Calculated properties

HSE06 ΔSCF on r2SCAN+rVV10 geometries gives a surface Mg atom (bonded to 5 O, and to F of the adsorbate; 0.1 Å above the adsorbate-free surface's top heavy atom; one of 4 alike) beside the adsorbed product of the step WF6 → WF5* + F* on clean (100) surface of MgO (coverage 0.71 per nm²) (remark: its lab check passed, but had no case like this; the product may have lower forms) a Mg 2p3/2 binding energy shift relative to the substrate peak of 0.73 eV.